Simulation summary

compound & system & method & remark & average bond length for the stretching mode [Å] \\
\hline
amorphous SiO2 surface carrying 4.1 × 10¹⁴ OH/cm² & band of the O-H stretch of hydrogen-bonded OH bonded to Si (the 3rd highest in wavenumber of 3 such; one mode per cell) at the reacting site after the step O-H* + SiMe3(NEt2) → O-SiMe2(NEt2)* + CH4, 1.5 nm² surface cell & DFT (PBEsol) & one small patch, and a learned potential made the glass; the product may have lower forms & 1.069 \\
β-Si3N4(0001) with surface densities of 6.0 nm⁻² for NH2 and 6.0 nm⁻² for NH & band of the N-H stretch of NH bonded to Hf and Si (one mode per cell) at the reacting site after the step N-H* + N-Hf(NH2)3* → (N)2Hf(NH2)2* + NH3 (earlier: HfCl4 binds at N-H and loses Cl as HCl, then NH3 replaces the grafted group's Cl with NH2, releasing HCl (three times)), 1.5 nm² surface cell & DFT (PBEsol) & the product may have lower forms & 1.030 \\
pristine Si(001)(2×1) & band of the Ge-H stretch of GeH bonded to Ge and two Si (one mode per cell) at the reacting site after the step SiHCl3(g) → SiCl3* + H* (at the two atoms of one dimer (bare Ge and bare Ge)), 2.4 nm² surface cell & DFT (PBEsol) & the product may have lower forms & 1.547 \\